Simulation summary

Task: estimate the DFT-r2SCAN result for B4C5Ta6 (space group P-3m1).
Answer: net magnetic moment μ 0.0 μB per atom

Task: estimate the DFT-r2SCAN result for Nb2B (space group I4/mcm).
Answer: net magnetic moment μ 0.0 μB per atom

Task: estimate the r²SCAN+rVV10, with faces that a learned potential relaxed and DFT didn't result for LaInAs (space group P4/nmm).
Answer: E_f (5 nm NP, from slabs relaxed by MLIP, not DFT) -0.986 eV atom⁻¹

Task: estimate the r²SCAN+rVV10 result for the (112) surface of Be2GeTe4 (space group P-42c).
Answer: specific surface energy 0.5 J/m^2

Q: What does DFT-HSE06 give for Mo2Si2Te7 (space group P312)?
A: The calculated band-gap energy is 1.6 eV.

Task: estimate the DFT-r2SCAN result for AgLa2O2P (space group C2/m).
Answer: formation energy from the elements -2.4 eV atom⁻¹

Q: What does DFT-HSE06 give for AlCoO3 (space group P21/c)?
A: The calculated band-gap energy is 3.8 eV.

Q: What does DFT-r2SCAN give for the He(i) defect in GeN4Si2 (space group P21/m)?
A: The binding energy (BE) of one additional He atom is -0.39 eV, the V(host + one He atom) − V(host) is 0.6 Å³ and the M_tot(host cell + one He atom) − M_tot(host cell) is 0.00 Bohr magnetons.

Q: What does a search for surface states (r²SCAN) give for As2Mg2Sr (space group P-3m1)?
A: The calculated combined extension of occupied and unoccupied surface states into the gap is 0.00 eV, the calculated in-gap extent of occupied surface states above the bulk VBM is 0.00 eV and the calculated in-gap extent of unoccupied surface states below the bulk CBM is 0.00 eV.

Task: estimate the DFT-HSE06 result for Ir2S4Zn (space group Pnma).
Answer: calculated minimum direct band gap 1.30 eV and calculated band gap in the presence of spin-orbit coupling 1.20 eV

Q: What does DFT-HSE06 give for CsRbBa3IrTa3O13 (space group Cmcm)?
A: The calculated minimum direct band gap is 1.99 eV.

Task: estimate the r²SCAN+rVV10 result for F7GaPd (space group P21/c).
Answer: rigidity modulus 29 GPa and Young's modulus E 69 GPa

Q: What does DFT-r2SCAN give for Cu7LiPt4 (space group P2/m)?
A: The net magnetic moment μ is 0.0 μB per atom.

Task: estimate the DFT-HSE06 result for boron monophosphide (BP) (space group R3m).
Answer: net magnetic moment μ 0.0 μB per atom

Q: What does r²SCAN+rVV10 give for GaIn4Mg10Na5Te20 (space group I-4)?
A: The formation energy from the elements is -0.9 eV atom⁻¹.

Q: What does DFT-HSE06 give for LuN3W (space group C2/c)?
A: The calculated minimum direct band gap is 3.30 eV and the calculated band gap in the presence of spin-orbit coupling is 3.12 eV.